Simulation summary

Formula; Symmetry; Case; Method; Field gradient Vzz at Mo [10²¹ V/m²]; Asymmetry η of the gradient at Mo; Quadrupole coupling of ⁹⁵Mo [MHz]; Frequency of ⁹⁵Mo's highest NQR line [MHz]
MoO₃; Ama2, No. 40; element: Mo; r2SCAN+U; 6.68; 0.58; 3.56; 1.01